crystal  system  method  remark  result
bare TiN(100)  reaction SiH3(NSi2H6) → SiH2(NSi2H6)* + H* at a full inhibitor layer of butanethiol (bound by BuSH → C4H9S* + ½ H2; 5.6 per nm²), less one molecule per cell,, 1.78 nm² cell, gas at 10 Pa  transition-state theory on optB88-vdW//r2SCAN+rVV10  not checked against measurements; assumes that the H is carried off; its electronic state is in doubt; the reference layer relaxed to a lower form; with estimated vibrations  common logarithm of the net per-site reaction rate in s⁻¹ at 150 °C, competition from other reactions ignored -16.5; common logarithm of the net per-site reaction rate in s⁻¹ at 250 °C, competition from other reactions ignored -14.1; common logarithm of the net per-site reaction rate in s⁻¹ at 350 °C, competition from other reactions ignored -12.3
wurtzite-type CoO(0001) surface with a bridging OH coverage of 5.7 nm⁻² (model of the native oxide of Co)  reaction O-[C6H11]* + Hf(NMe2)4 → O-Hf(NMe2)3* + [C6H11]NMe2* (Hf(NMe2)4 = tetrakis(dimethylamido)hafnium) at a full inhibitor layer of 3-hexyne (bound by hexyne + H* → C6H11*; 2.8 per nm²), lateral cell area 1.40 nm², under 10 Pa of gas  transition-state theory on HSE06-D3(BJ)//r2SCAN+rVV10  not checked against measurements; from a constrained structure, not a true saddle; other bonds change too; the final products' energy is unknown; with estimated vibrations  common logarithm of the net per-site reaction rate in s⁻¹ at 150 °C, competition from other reactions ignored -48.9; common logarithm of the net per-site reaction rate in s⁻¹ at 250 °C, competition from other reactions ignored -40.6; common logarithm of the net per-site reaction rate in s⁻¹ at 350 °C, competition from other reactions ignored -34.9
clean (10$\bar{1}$0) facet of Ru  reaction MoO2Cl2 → MoO2Cl* + Cl* at a full inhibitor layer of aniline (bound by aniline → C6H6N* + ½ H2; 3.3 per nm²), lateral cell area 0.92 nm², under 10 Pa of gas  transition-state theory on rev-vdW-DF2//r2SCAN+rVV10  not checked against measurements; an unconfirmed saddle; its electronic state is in doubt; r2SCAN+rVV10's magnetism here may be an artefact; the inhibitors move aside, over an unknown barrier; the product can fall back, so it assumes a further step that takes 1 s; with estimated vibrations  common logarithm of the net per-site reaction rate in s⁻¹ at 250 °C, competition from other reactions ignored -11.3; common logarithm of the net per-site reaction rate in s⁻¹ at 400 °C, competition from other reactions ignored -11.8; common logarithm of the net per-site reaction rate in s⁻¹ at 550 °C, competition from other reactions ignored -12.1
a-Al$_2$O$_3$ with a surface OH coverage of 7.2 per nm²  reaction MoCl5 → MoCl4* + Cl* at a full inhibitor layer of trimethoxy(phenyl)silane (bound by SiPh(OMe)3 + H* → SiC8H11O2* + CH4O; 1.8 per nm²), lateral cell area 1.11 nm², under 10 Pa of gas  transition-state theory on r2SCAN+rVV10  not checked against measurements; from a constrained structure, not a true saddle; in the adsorbed product the ligand only bridges to the surface; no saddle was found; one patch of a glass that a learned potential made; the product can fall back, so it assumes a further step that takes 1 s; the slab has a lower form; with estimated vibrations  common logarithm of the net per-site reaction rate in s⁻¹ at 250 °C, competition from other reactions ignored -4.2; common logarithm of the net per-site reaction rate in s⁻¹ at 400 °C, competition from other reactions ignored -6.4; common logarithm of the net per-site reaction rate in s⁻¹ at 550 °C, competition from other reactions ignored -7.7
bare cubic TaN(100), distorted  reaction [C4H9O3P]H* + MoCl5 → [C4H9O3P]MoCl4* + HCl at a full inhibitor layer of butylphosphonic acid (bound by BuPO3H2 → PC4H10O3* + ½ H2; 5.2 per nm²), less one molecule per cell,, 1.54 nm² cell, gas at 10 Pa  transition-state theory on rev-vdW-DF2//r2SCAN+rVV10  not checked against measurements; a structure isn't fully relaxed; an upper limit; each molecule is taken to wait as the bound ion; from a constrained structure, not a true saddle; its electronic state is in doubt; the adsorbed precursor is ionized, so this holds only at about one per cell; the final products' energy is unknown; the ideal slab's distortion is peculiar to this cell; the reference layer relaxed to a lower form; the true top may be higher; with estimated vibrations  common logarithm of the net per-site reaction rate in s⁻¹ at 250 °C, competition from other reactions ignored -15.0; common logarithm of the net per-site reaction rate in s⁻¹ at 400 °C, competition from other reactions ignored -9.4; common logarithm of the net per-site reaction rate in s⁻¹ at 550 °C, competition from other reactions ignored -7.7
Si0.5Ge0.5(100)-(2×1), with one H on each dimer atom  reaction Si-H* + MoO2Cl2 → Si-Cl* + MoHO2Cl, 1.22 nm² cell, gas at 10 Pa  transition-state theory on HSE06-D3(BJ)//r2SCAN+rVV10  r2SCAN+rVV10 missed its lab check on sticking probabilities; one random arrangement of the alloy; with estimated vibrations  common logarithm of the net per-site reaction rate in s⁻¹ at 150 °C, competition from other reactions ignored -4.1; common logarithm of the net per-site reaction rate in s⁻¹ at 250 °C, competition from other reactions ignored -3.4; common logarithm of the net per-site reaction rate in s⁻¹ at 350 °C, competition from other reactions ignored -2.9; common logarithm of the net per-site reaction rate in s⁻¹ at 450 °C, competition from other reactions ignored -2.5
clean (110) facet of W  reaction HfCp(NMe2)3 → C11H22HfN3* + H* (by C-H scission; HfCp(NMe2)3 = (cyclopentadienyl)tris(dimethylamido)hafnium) at a full inhibitor layer of (dimethylamino)dimethyl(octyl)silane (bound by SiMe2(nOct)(NMe2) → SiC11H26N* + CH3*; 1.3 per nm²), lateral cell area 1.48 nm², under 10 Pa of gas  transition-state theory on rev-vdW-DF2//r2SCAN+rVV10  not checked against measurements; an unconfirmed saddle; assumes that the H is carried off; with estimated vibrations  common logarithm of the net per-site reaction rate in s⁻¹ at 150 °C, competition from other reactions ignored -10.9; common logarithm of the net per-site reaction rate in s⁻¹ at 250 °C, competition from other reactions ignored -10.2; common logarithm of the net per-site reaction rate in s⁻¹ at 350 °C, competition from other reactions ignored -9.7
a-SiO$_2$ with a surface OH coverage of 4.1 per nm²  reaction O-H* + HfCp(NMe2)3 → O-Hf(C5H5)(NMe2)2* + HNMe2 (HfCp(NMe2)3 = (cyclopentadienyl)tris(dimethylamido)hafnium) at a full inhibitor layer of (dimethylamino)dimethyl(octyl)silane (bound by SiMe2(nOct)(NMe2) + H* → SiC10H23* + C2H7N; 2.8 per nm²), lateral cell area 1.45 nm², under 10 Pa of gas  transition-state theory on ωB97M-V//r2SCAN+rVV10  not checked against measurements; from a constrained structure, not a true saddle; one patch of a glass that a learned potential made; the final products' energy is unknown; the slab has a lower form; with estimated vibrations  common logarithm of the net per-site reaction rate in s⁻¹ at 150 °C, competition from other reactions ignored -45.4; common logarithm of the net per-site reaction rate in s⁻¹ at 250 °C, competition from other reactions ignored -37.7; common logarithm of the net per-site reaction rate in s⁻¹ at 350 °C, competition from other reactions ignored -32.4
clean (111) facet of Cu  reaction AlEt3 → C6H14Al* + H* (by C-H scission; AlEt3 = triethylaluminium) at a full inhibitor layer of butanethiol (bound by BuSH → C4H9S* + ½ H2; 6.1 per nm²), lateral cell area 1.48 nm², under 10 Pa of gas  transition-state theory on r2SCAN+rVV10  not checked against measurements; a surface atom is drawn up, over an unknown barrier; from a constrained structure, not a true saddle; the final products' energy is unknown; with estimated vibrations  common logarithm of the net per-site reaction rate in s⁻¹ at 150 °C, competition from other reactions ignored -30.9; common logarithm of the net per-site reaction rate in s⁻¹ at 250 °C, competition from other reactions ignored -25.2; common logarithm of the net per-site reaction rate in s⁻¹ at 350 °C, competition from other reactions ignored -21.2
clean a-HfO$_2$ surface  reaction [C6H5N]H* + Ru(EtCp)2 → [C6H5N]Ru(EtCp)* + EtCpH (Ru(EtCp)2 = bis(ethylcyclopentadienyl)ruthenium) at a full inhibitor layer of aniline (bound by aniline → C6H6N* + H*; 1.7 per nm²), lateral cell area 1.19 nm², under 10 Pa of gas  transition-state theory on ωB97M-V//r2SCAN+rVV10  not checked against measurements; crowded by its periodic images; one patch of a glass that a learned potential made; with estimated vibrations  common logarithm of the net per-site reaction rate in s⁻¹ at 150 °C, competition from other reactions ignored -33.3; common logarithm of the net per-site reaction rate in s⁻¹ at 250 °C, competition from other reactions ignored -27.0; common logarithm of the net per-site reaction rate in s⁻¹ at 350 °C, competition from other reactions ignored -22.7
amorphous Si$_3$N$_4$ with 4.3 NH$_2$ and 4.3 NH per 100 Å² of surface  reaction N-H* + MoCp2H2 → N-MoH2(C5H5)* + CpH (MoCp2H2 = bis(cyclopentadienyl)dihydridomolybdenum) at a full inhibitor layer of acetic acid (bound by AcOH + NH2* → C2H3O2* + NH3; 4.3 per nm²), lateral cell area 1.16 nm², under 10 Pa of gas  transition-state theory on rev-vdW-DF2//r2SCAN+rVV10  not checked against measurements; from a constrained structure, not a true saddle; its edge-sharing tetrahedra may be unusually reactive; one patch of a glass that a learned potential made; other bonds change too; the slab has a lower form; with estimated vibrations  common logarithm of the net per-site reaction rate in s⁻¹ at 150 °C, competition from other reactions ignored -31.9; common logarithm of the net per-site reaction rate in s⁻¹ at 250 °C, competition from other reactions ignored -26.1; common logarithm of the net per-site reaction rate in s⁻¹ at 350 °C, competition from other reactions ignored -22.1
amorphous InGaZnO4 with 6.9 OH per nm²  reaction O-H* + Ru(EtCp)2 → O-Ru(EtCp)* + EtCpH (Ru(EtCp)2 = bis(ethylcyclopentadienyl)ruthenium) at a full inhibitor layer of aniline (bound by aniline + OH* → C6H6N* + H2O; 4.3 per nm²), less one molecule per cell,, 1.16 nm² cell, gas at 10 Pa  transition-state theory on r2SCAN+rVV10  not checked against measurements; a spectator ligand has slipped on or left its metal; an upper limit; assumes that the by-product leaves freely; crowded by its periodic images; from a constrained structure, not a true saddle; one patch of a glass that a learned potential made; the final products' energy is unknown; the slab has a lower form; with estimated vibrations  common logarithm of the net per-site reaction rate in s⁻¹ at 150 °C, competition from other reactions ignored -33.3; common logarithm of the net per-site reaction rate in s⁻¹ at 250 °C, competition from other reactions ignored -27.2; common logarithm of the net per-site reaction rate in s⁻¹ at 350 °C, competition from other reactions ignored -23.1
bare Pt(111)  reaction Ru(tmm)(CO)3 → Ru(tmm)(CO)2* + CO* (Ru(tmm)(CO)3 = tricarbonyl(trimethylenemethane)ruthenium) at a full inhibitor layer of butylphosphonic acid (bound by BuPO3H2 → PC4H10O3* + ½ H2; 4.8 per nm²), less one molecule per cell,, 1.67 nm² cell, gas at 10 Pa  transition-state theory on optB88-vdW//r2SCAN+rVV10  not checked against measurements; from a constrained structure, not a true saddle; the reference layer relaxed to a lower form; the top may be a constrained point on the way into the layer; with estimated vibrations  common logarithm of the net per-site reaction rate in s⁻¹ at 150 °C, competition from other reactions ignored -18.1; common logarithm of the net per-site reaction rate in s⁻¹ at 250 °C, competition from other reactions ignored -15.0; common logarithm of the net per-site reaction rate in s⁻¹ at 350 °C, competition from other reactions ignored -12.8
clean (111) facet of Rh  reaction Hf(NMe2)4 → C8H23HfN4* + H* (by C-H scission; Hf(NMe2)4 = tetrakis(dimethylamido)hafnium) at a full inhibitor layer of (dimethylamino)trimethylsilane (bound by SiMe3(NMe2) → SiC5H14N* + ½ H2; 2.0 per nm²), lateral cell area 0.99 nm², under 10 Pa of gas  transition-state theory on optB88-vdW//r2SCAN+rVV10  not checked against measurements; assumes that the H is carried off; its electronic state is in doubt; r2SCAN+rVV10's magnetism here may be an artefact; with estimated vibrations  common logarithm of the net per-site reaction rate in s⁻¹ at 150 °C, competition from other reactions ignored -2.4; common logarithm of the net per-site reaction rate in s⁻¹ at 250 °C, competition from other reactions ignored -3.2; common logarithm of the net per-site reaction rate in s⁻¹ at 350 °C, competition from other reactions ignored -3.8
hydroxylated m-ZrO$_2$($\bar{1}$11), bridging OH coverage 4.5 nm⁻²  reaction [C2H3O2]* + HfCl4 → Cl* + [C2H3O2]HfCl3* at a full inhibitor layer of acetic acid (bound by AcOH + OH* → C2H3O2* + H2O; 4.5 per nm²), less one molecule per cell,, lateral cell area 1.33 nm², under 10 Pa of gas  transition-state theory on rev-vdW-DF2//r2SCAN+rVV10  not checked against measurements; a higher saddle may lie on the way; an unconfirmed saddle; in the adsorbed product the ligand only bridges to the surface; the product can fall back, so it assumes a further step that takes 1 s; with estimated vibrations  common logarithm of the net per-site reaction rate in s⁻¹ at 150 °C, competition from other reactions ignored 2.9; common logarithm of the net per-site reaction rate in s⁻¹ at 250 °C, competition from other reactions ignored 2.4; common logarithm of the net per-site reaction rate in s⁻¹ at 350 °C, competition from other reactions ignored 1.9
H-terminated Si(110) (one H per top-layer Si atom)  reaction Si-H* + Hf(MeCp)2Me(OMe) → Si-Me* + HfH(MeCp)2(OMe) (Hf(MeCp)2Me(OMe) = methoxo(methyl)bis(methylcyclopentadienyl)hafnium), lateral cell area 1.25 nm², under 10 Pa of gas  transition-state theory on r2SCAN+rVV10  this method missed its lab check on sticking probabilities; with estimated vibrations  common logarithm of the net per-site reaction rate in s⁻¹ at 150 °C, competition from other reactions ignored -20.7; common logarithm of the net per-site reaction rate in s⁻¹ at 250 °C, competition from other reactions ignored -17.2; common logarithm of the net per-site reaction rate in s⁻¹ at 350 °C, competition from other reactions ignored -14.8; common logarithm of the net per-site reaction rate in s⁻¹ at 450 °C, competition from other reactions ignored -13.1